First-principles data

amorphous Ga-Zn oxide (Ga:Zn = 2:1), O atom (bonded to 2 Ga and 1 Zn; 3.92 Å from the defect) at interstitial H (charge -1; as a hydroxyl; nearest metals Ga at 2.5 Å, Zn at 2.5 Å, Zn at 2.5 Å, Ga at 3.0 Å and Ga at 3.0 Å) by HSE06 on r2SCAN geometries (remark: such values missed their lab check; a learned potential made the glass; metals trap two of the electrons; includes a lasting rearrangement of the glass) => C_Q (e²qQ/h) of ¹⁷O 5.50 MHz
a-InGaZnO (In:Ga:Zn = 5:1:3), O atom (neighbours Zn at 1.98 Å (which has 5 O), In at 2.13 Å (6 O), In at 2.20 Å (4 O), In at 2.23 Å (6 O); 3.9 Å from the defect) at an O vacancy holding one H (charge -1; as H on metal; the missing O was bonded to 4 In; nearest metals In at 1.8 Å, In at 1.9 Å, In at 2.1 Å, In at 2.8 Å and Ga at 3.7 Å) by DFT-r2SCAN (remark: such values missed their lab check; a learned potential made the glass; it may ionize in a larger cell; metals trap two of the electrons, and in HSE06 such forms are almost never as stable as charge +1; the sign means little, as η is near 1) => C_Q (e²qQ/h) of ¹⁷O 3.11 MHz, η (EFG) 0.94
amorphous indium zinc oxide with an atomic In:Zn ratio of 1:5, O atom (bonded to 4 Zn; 3.11 Å from the defect) at interstitial H (charge -1; as a hydroxyl; nearest metals Zn at 2.4 Å, Zn at 2.5 Å, Zn at 2.7 Å, Zn at 2.8 Å and Zn at 2.8 Å) by DFT-r2SCAN (remark: such values missed their lab check; a learned potential made the glass; it may ionize in a larger cell; metals trap two of the electrons, and in HSE06 such forms are almost never as stable as charge +1) => C_Q (e²qQ/h) of ¹⁷O -2.53 MHz, η (EFG) 0.59
a-InGaZnO (In:Ga:Zn = 3:1:2), O atom (bonded to 1 In, 1 Ga and 1 Zn; 3.49 Å from the defect) at an O vacancy (charge +2; the missing O was bonded to 1 In, 2 Ga and 1 Zn; nearest metals Zn at 2.2 Å, Ga at 2.3 Å, Ga at 2.4 Å, In at 2.5 Å and Zn at 3.4 Å) by HSE06 on r2SCAN geometries (remark: such values missed their lab check; a learned potential made the glass) => C_Q (e²qQ/h) of ¹⁷O 5.32 MHz
a-InGaZnO (In:Ga:Zn = 5:1:6), O atom (bonded to 2 In and 2 Zn; 3.87 Å from the defect) at interstitial H (charge -1; as a hydroxyl; nearest metals Zn at 2.5 Å, Zn at 2.6 Å, Ga at 2.6 Å, Zn at 2.7 Å and Zn at 3.0 Å) by HSE06 on r2SCAN geometries (remark: such values missed their lab check; a learned potential made the glass; it may ionize in a larger cell; metals trap two of the electrons, and in HSE06 such forms are almost never as stable as charge +1; includes a lasting rearrangement of the glass; the sign means little, as η is near 1) => C_Q (e²qQ/h) of ¹⁷O -2.95 MHz
In<sub>2</sub>O<sub>3</sub> in the amorphous phase, O atom (bonded to 3 In at 2.07 to 2.11 Å), pristine structure from quench run 5 by r2SCAN with semicore states (remark: such values missed their lab check; a learned potential made the glass) => C_Q (e²qQ/h) of ¹⁷O 6.03 MHz
amorphous Ga-Zn oxide (Ga:Zn = 1:5), O atom (bonded to 1 Ga and 2 Zn; 3.18 Å from the defect) at an O vacancy (charge 0; the missing O was bonded to 1 Ga and 3 Zn; nearest metals Zn at 1.6 Å, Ga at 1.6 Å, Zn at 2.4 Å, Zn at 2.4 Å and Ga at 3.2 Å) by DFT-r2SCAN (remark: such values missed their lab check; a learned potential made the glass) => C_Q (e²qQ/h) of ¹⁷O 5.98 MHz, η (EFG) 0.15
a-InGaZnO (In:Ga:Zn = 2:3:1), O atom (bonded to 1 Ga and 3 Zn; 3.02 Å from the defect) at interstitial H (charge -1; as a hydroxyl; nearest metals Zn at 2.3 Å, Zn at 2.4 Å, Ga at 2.5 Å, Ga at 2.6 Å and Zn at 2.7 Å) by HSE06 on r2SCAN geometries (remark: such values missed their lab check; a learned potential made the glass; metals trap two of the electrons, and in HSE06 such forms are almost never as stable as charge +1) => C_Q (e²qQ/h) of ¹⁷O -2.25 MHz
a-InGaZnO (In:Ga:Zn = 1:3:2), O atom (bonded to 2 In and 2 Ga; 3.40 Å from the defect) at interstitial H (charge +1; as a hydroxyl; nearest metals Zn at 2.5 Å, Zn at 2.5 Å, In at 2.6 Å, In at 2.7 Å and In at 2.8 Å) by LAK on r2SCAN geometries (remark: such values missed their lab check; a learned potential made the glass) => C_Q (e²qQ/h) of ¹⁷O -2.73 MHz
a-InGaZnO (In:Ga:Zn = 2:1:3), O atom (bonded to 1 In, 1 Ga and 2 Zn; 2.80 Å from the defect) at an O vacancy holding one H (charge +1; as H on metal; the missing O was bonded to 2 In and 2 Zn; nearest metals Zn at 2.0 Å, In at 2.3 Å, In at 2.3 Å, Zn at 3.0 Å and Zn at 3.1 Å) by LAK on r2SCAN geometries (remark: such values missed their lab check; a learned potential made the glass) => C_Q (e²qQ/h) of ¹⁷O 2.54 MHz
amorphous In-Ga-Zn oxide (In:Ga:Zn = 4:2:3), O atom (bonded to 2 In and 1 Ga; to 2 In, 1 Ga and 1 Zn without the defect; 2.51 Å from the defect) at an O vacancy (charge +2; the missing O was bonded to 4 In; nearest metals In at 2.3 Å, In at 2.5 Å, In at 2.6 Å, Zn at 3.2 Å and In at 3.4 Å) by HSE06 on r2SCAN geometries (remark: such values missed their lab check; a learned potential made the glass) => C_Q (e²qQ/h) of ¹⁷O 5.28 MHz
amorphous In-Ga oxide (In:Ga = 2:1), O atom (bonded to 3 In; 3.14 Å from the defect) at an O vacancy holding one H (charge +1; as H on metal; the missing O was bonded to 4 In; nearest metals In at 2.1 Å, In at 2.1 Å, In at 2.4 Å, In at 2.5 Å and Ga at 3.4 Å) by HSE06 on r2SCAN geometries (remark: such values missed their lab check; a learned potential made the glass) => C_Q (e²qQ/h) of ¹⁷O 3.92 MHz
amorphous indium gallium oxide with an atomic In:Ga ratio of 3:1, O atom (bonded to 4 In; 2.58 Å from the defect) at an O vacancy holding one H (charge +1; as H on metal; the missing O was bonded to 4 In; nearest metals In at 1.9 Å, In at 2.3 Å, In at 2.6 Å, In at 2.8 Å and In at 3.3 Å) by HSE06 on r2SCAN geometries (remark: such values missed their lab check; a learned potential made the glass) => C_Q (e²qQ/h) of ¹⁷O 1.98 MHz
a-InGaZnO (In:Ga:Zn = 2:1:2), O atom (bonded to 3 In and 1 Ga; 2.82 Å from the defect) at interstitial H (charge -1; as a hydroxyl; nearest metals In at 2.6 Å, In at 2.6 Å, Zn at 2.8 Å, In at 2.9 Å and Zn at 3.1 Å) by LAK on r2SCAN geometries (remark: such values missed their lab check; a learned potential made the glass; it may ionize in a larger cell; metals trap two of the electrons, and in HSE06 such forms are almost never as stable as charge +1) => C_Q (e²qQ/h) of ¹⁷O -2.57 MHz
amorphous indium zinc oxide with an atomic In:Zn ratio of 1:2, O atom (bonded to 2 In and 2 Zn; 2.76 Å from the defect) at an O vacancy (charge +2; the missing O was bonded to 2 In and 2 Zn; nearest metals Zn at 2.2 Å, Zn at 2.7 Å, In at 2.8 Å, In at 3.0 Å and Zn at 3.1 Å) by LAK on r2SCAN geometries (remark: such values missed their lab check; a learned potential made the glass) => C_Q (e²qQ/h) of ¹⁷O -1.64 MHz
Ga<sub>2</sub>O<sub>3</sub> in the amorphous phase, O atom (bonded to 3 Ga; 3.44 Å from the defect) at interstitial H (charge -1; as H on metal; nearest metals Ga at 1.5 Å, Ga at 2.5 Å, Ga at 2.8 Å, Ga at 3.0 Å and Ga at 3.2 Å) by DFT-r2SCAN (remark: such values missed their lab check; a learned potential made the glass; usually not the lowest form at this charge; includes a lasting rearrangement of the glass) => C_Q (e²qQ/h) of ¹⁷O 5.47 MHz, η (EFG) 0.77
amorphous In-Zn oxide (In:Zn = 2:1), O atom (bonded to 4 In at 2.05 to 2.34 Å), defect-free, quenched sample 8 by LAK on r2SCAN geometries (remark: such values missed their lab check; a learned potential made the glass; the sign means little, as η is near 1) => C_Q (e²qQ/h) of ¹⁷O 1.38 MHz
amorphous indium gallium oxide with an atomic In:Ga ratio of 1:2, O atom (bonded to 1 In and 2 Ga; 2.65 Å from the defect) at interstitial H (charge +1; as a hydroxyl; nearest metals Ga at 2.2 Å, Ga at 2.4 Å, Ga at 2.7 Å, Ga at 2.7 Å and Ga at 2.8 Å) by LAK on r2SCAN geometries (remark: such values missed their lab check; a learned potential made the glass; includes a lasting rearrangement of the glass) => C_Q (e²qQ/h) of ¹⁷O 5.39 MHz
amorphous In-Ga-Zn oxide (In:Ga:Zn = 3:1:1), O atom (bonded to 3 In; to 3 In and 1 Ga without the defect; 1.93 Å from the defect) at an O vacancy (charge +2; the missing O was bonded to 2 In and 1 Ga; nearest metals Ga at 2.1 Å, In at 2.2 Å, In at 2.3 Å, In at 3.1 Å and Zn at 3.4 Å) by LAK on r2SCAN geometries (remark: such values missed their lab check; a learned potential made the glass) => C_Q (e²qQ/h) of ¹⁷O 4.72 MHz
amorphous Ga-Zn oxide (Ga:Zn = 5:1), O atom (bonded to 2 Ga and 1 Zn; 3.14 Å from the defect) at interstitial H (charge -1; as H on metal; nearest metals Ga at 1.6 Å, Ga at 1.7 Å, Ga at 2.8 Å, Ga at 3.0 Å and Ga at 3.1 Å) by LAK on r2SCAN geometries (remark: such values missed their lab check; a learned potential made the glass; usually not the lowest form at this charge) => C_Q (e²qQ/h) of ¹⁷O 5.78 MHz
amorphous In-Ga oxide (In:Ga = 1:1), O atom (bonded to 2 In and 1 Ga; 3.04 Å from the defect) at an O vacancy holding one H (charge +1; as H on metal; the missing O was bonded to 1 In and 2 Ga; nearest metals Ga at 1.6 Å, In at 2.1 Å, Ga at 2.1 Å, In at 3.5 Å and Ga at 3.7 Å) by LAK on r2SCAN geometries (remark: such values missed their lab check; a learned potential made the glass) => C_Q (e²qQ/h) of ¹⁷O 2.62 MHz
amorphous indium zinc oxide with an atomic In:Zn ratio of 1:3, O atom (bonded to 4 Zn; 2.80 Å from the defect) at interstitial H (charge +1; as a hydroxyl; nearest metals Zn at 2.3 Å, Zn at 2.5 Å, Zn at 2.5 Å, Zn at 2.5 Å and In at 2.6 Å) by LAK on r2SCAN geometries (remark: such values missed their lab check; a learned potential made the glass) => C_Q (e²qQ/h) of ¹⁷O 1.67 MHz
amorphous In-Ga-Zn oxide (In:Ga:Zn = 3:2:1), O atom (bonded to 2 In and 1 Ga; 3.00 Å from the defect) at an O vacancy holding one H (charge -1; as H on metal; the missing O was bonded to 2 In and 1 Ga; nearest metals In at 1.9 Å, In at 2.1 Å, Ga at 2.4 Å, Ga at 3.3 Å and Ga at 3.4 Å) by HSE06 on r2SCAN geometries (remark: such values missed their lab check; a learned potential made the glass; it may ionize in a larger cell; metals trap two of the electrons, and in HSE06 such forms are almost never as stable as charge +1) => C_Q (e²qQ/h) of ¹⁷O 5.46 MHz
a-InGaZnO (In:Ga:Zn = 1:4:1), O atom (bonded to 3 Ga at 1.85 to 1.98 Å), pristine structure from quench run 3 by LAK on r2SCAN geometries (remark: such values missed their lab check; a learned potential made the glass) => C_Q (e²qQ/h) of ¹⁷O 4.71 MHz